DD-r2SCAN predicts that Os on Ti's site in tetragonal SrTiO3 (I4/mcm) (net spin 1 μB at charge -1 and 0 μB at charge -2) (remark: depends on the cell's size; may include a distortion of the host itself) has a mass-weighted displacement ΔQ between the charge states (-1/-2) of 1.69 amu^½ Å and a largest displacement of an atom between the charge states (-1/-2) of 0.07 Å.
HSE06 gives the point defect V$_\text{C}$ in β-silicon carbide (total magnetic moment 0 μB for q = +2 and 1 μB for q = +1) a mass-weighted displacement ΔQ between the charge states (+2/+1) of 1.64 amu^½ Å and a largest displacement of an atom between the charge states (+2/+1) of 0.13 Å.
HISS predicts that the S$_\text{As}$-H$_\text{i}$ complex in zinc-blende gallium arsenide (μ$_{tot}$(q = +2) = 0 μB, μ$_{tot}$(q = +1) = 1 μB, q = +2 in a metastable atomic configuration) (remark: one charge is never the lowest (negative U); the pair isn't bound at some charges) has a mass-weighted displacement ΔQ between the charge states (+2/+1) of 3.52 amu^½ Å and a largest displacement of an atom between the charge states (+2/+1) of 0.35 Å.
HSE06 gives the As$_\text{Si}$-Ni$_\text{i}$ complex in diamond cubic silicon (Fd-3m) (total magnetic moment 0 μB for q = +1 and 1 μB for q = 0) (remark: the pair isn't bound at some charges; depends on the cell's size) a mass-weighted displacement ΔQ between the charge states (+1/0) of 0.48 amu^½ Å and a largest displacement of an atom between the charge states (+1/0) of 0.05 Å.
HSE06 predicts that the point defect V$_\text{Mg}$ in periclase (magnesium oxide) (total magnetic moment 4 μB for q = +2 and 3 μB for q = +1) (remark: the spin is unsure) has a mass-weighted displacement ΔQ between the charge states (+2/+1) of 1.38 amu^½ Å and a largest displacement of an atom between the charge states (+2/+1) of 0.13 Å.
r²SCAN gives the point defect Ge$_\text{Al}$ in α-alumina (total magnetic moment 1 μB for q = -2 and 0 μB for q = -3) (remark: one charge is never the lowest (negative U)) a mass-weighted displacement ΔQ between the charge states (-2/-3) of 3.34 amu^½ Å and a largest displacement of an atom between the charge states (-2/-3) of 0.57 Å.
HISS predicts that the point defect Rh$_\text{Hf}$ in HZO (HfZrO$_{4}$) (Pc) (μ$_{tot}$(q = -4) = 1 μB, μ$_{tot}$(q = -5) = 0 μB, q = -5 in a metastable atomic configuration) (remark: it has rearranged away from the named sites; one charge is never the lowest (negative U)) has a mass-weighted displacement ΔQ between the charge states (-4/-5) of 3.60 amu^½ Å and a largest displacement of an atom between the charge states (-4/-5) of 0.25 Å.